WMoSe2Te2 in P-6m2 by rev-vdW-DF2 -> E_f -0.34 eV atom⁻¹
ZnPtAs2(11-20) slab in R3m, 8.2 Å thick by DFT (PBE) -> work function φ 4.83 eV
ScAlN2 in P4/mmm, (110) surface, 10.7 Å film by r2SCAN meta-GGA -> conduction band minimum below the vacuum level 2.02 eV
LuSc2F9 in Cmmm, Bi substituting for Sc, 1 in 4 by PET-OMat-S (machine-learned potential) -> substitutional energy 6.49 eV
InAlS3 in Cc by DFT (PBEsol) -> mean atomic volume 23.7 Å³/atom
C11b HfPd2, Au_Pd, 1 out of 18 by DFT (PBE) -> N(E) within ~0.4 eV of EF 0.507 states/eV per atom
TaNbCN in P3m1, Zr_Nb, with 11.1% zirconium by r2SCAN meta-GGA -> N(E) within ~0.4 eV of EF 0.377 states/eV per atom
MnFe2(0001) slab in P-3m1, 4.8 Å thick by DFT (PBEsol) -> average nearest-neighbor distance 2.232 Å, film thickness (nucleus to nucleus) 3.508 Å, minimum interatomic distance 1.996 Å
Co2AsSb(010) slab in Cm, 11.0 Å thick by DFT (PBEsol) -> N(E) within ~0.2 eV of EF 0.729 states/eV per atom
KO4Br in I41/a, (001) surface, 13.0 Å film by HSE06@PBE -> calculated energy gap 5.20 eV
FePt, (110)-oriented film, about 8 Å thick, with nickel in place of the outermost iron by DFT (PBEsol) -> average nearest-neighbor distance 2.534 Å, thickness excluding van der Waals radii 5.594 Å, substituent–host nearest-neighbor distance in the film 2.511 Å
TlSe in P63/mmc, (10-10) surface, 13.5 Å film by PBE+D3(BJ) -> calculated energy gap 0.00 eV; vs experiment: bulk TlSe (tetragonal, I4/mcm): band gap 0.73 eV (single crystal, indirect, optical absorption)
C14 Laves phase YRe2(10-10) slab, 4.7 Å thick by PET-MAD-S 1.6 (machine-learned potential) -> surface formation energy 2.22 J/m2
InScAl2O6(001) slab in P21/c, 10.3 Å thick by DFT (PBE) -> average nearest-neighbor distance 1.859 Å, film thickness (nucleus to nucleus) 10.31 Å, minimum interatomic distance 1.722 Å
Ti4W2NbMoSi8 in Amm2 by PET-OMAD-S (machine-learned potential) -> Hill shear modulus 70.60 GPa, polycrystalline Young's modulus (Hill) 186.2 GPa, highest zone-center phonon frequency of the computed cell 432.4 cm^-1, excess enthalpy over a mechanical mixture of Pmm2 Ti2WMoSi4 and Pmm2 Ti2WNbSi4 0.832 meV/atom, Poisson's ratio (Hill) 0.319, isotropic aggregate VP 6.183 km s⁻¹
Zn3S2Se in Cm, Sb_S (site 1 of 4), with 8.33% antimony by DFT (PBEsol) -> net spin magnetic moment per cell 0.932 μB, maximum local spin moment 0.194 μB